First-principles data

formula; space group; system; theory; remark; maximum zone-center phonon frequency (no LO-TO splitting) [1/cm]
Ni5AuSn6; R-3; -; DFT-r2SCAN; without LO-TO splitting; 253
BaZn3In; I4mm; -; DFT-HSE06; without LO-TO splitting; 148
Cu2GaAlTe2Se2; C2; -; MACE-MPA-0 (machine-learned potential); without LO-TO splitting; 299
Zr3TaCN3; Amm2; -; DFT-PBEsol; without LO-TO splitting; 639
PbGaAlS4; P4/nbm; -; B3LYP; without LO-TO splitting; 473
ZrRuI6; P31m; -; r2SCAN+rVV10; without LO-TO splitting; 206
ScBrI2; Cm; -; PET-OMAD-S+D3(BJ) (machine-learned potential); without LO-TO splitting; 334
Cd2SnO4; Pbam; +2.4% biaxial strain parallel to (100), zero out-of-plane strain; MACE-MPA-0 (machine-learned potential); without LO-TO splitting; 551
SnSe2; I-42d; [110] axis strained uniaxially by -3%; DFT-PBEsol; "doubtful: it relaxed to a cell whose proportions differ from the given one's by over 8%; without LO-TO splitting"; 237
Pb3Sn3S2Se4; P-3m1; -; DFT-r2SCAN; without LO-TO splitting; 228
CGe13; I-4m2; -; PET-OMat-S (machine-learned potential); without LO-TO splitting; 450
Pb3Si5; R3m; -; DFT-PBEsol; without LO-TO splitting; 435
KMg4Sb3; R-3m; -; PET-MAD-S 1.6+D3(BJ) (machine-learned potential); without LO-TO splitting; 313
iridarsenite (IrAs2); P21/c; -; DFT-r2SCAN; without LO-TO splitting; 318
MoZn2Al; P4/mmm; +4.5% shear strain between [100] and [001]; DFT (LDA); without LO-TO splitting; 349
LaPdP; I41md; -; DFT-HSE06; without LO-TO splitting; 314